magnesium tin oxide (MgSn2O3) (No. 59), neutral interstitial O, 24-atom cell, from the pure elements by rVV10 -> energy of formation -2.3 eV